1. CsLiTeO3 [R3m]: the Bethe-Salpeter equation (on r²SCAN's bands) S1 exciton binding energy (BSE) 1.387 eV, energy of the first bright exciton relative to the lowest singlet exciton 0.000 meV, total oscillator strength density of the lowest-lying bright exciton 1.09 per nm³, singlet–triplet exchange splitting of the lowest exciton 766.4 meV
2. Ge₂SiO₄(BO₃) [P1], gap: G0W0: the Bethe-Salpeter equation (on r²SCAN's bands) S1 exciton binding energy (BSE) 2.299 eV, energy of the first bright exciton relative to the lowest singlet exciton 0.000 meV, offset above S1 of the lowest singlet exciton that is not optically dark 0.000 meV, total oscillator strength density of the lowest-lying bright exciton 0.41 per nm³, oscillator strength f of the lowest-energy bright exciton, maximized over light polarization 1.2 per nm³, singlet–triplet exchange splitting of the lowest exciton 1507.4 meV
3. matlockite (PbClF): the Bethe-Salpeter equation (on r²SCAN's bands) S1 exciton binding energy (BSE) 0.286 eV
4. CsClF₂ [R3̄m]: the Bethe-Salpeter equation (on r²SCAN's bands) S1 exciton binding energy (BSE) 3.872 eV, energy of the first bright exciton relative to the lowest singlet exciton 2190 meV, offset above S1 of the lowest singlet exciton that is not optically dark 2190 meV, total oscillator strength density of the lowest-lying bright exciton 0.20 per nm³, oscillator strength f of the lowest-energy bright exciton, maximized over light polarization 0.3 per nm³, singlet–triplet exchange splitting of the lowest exciton 911.7 meV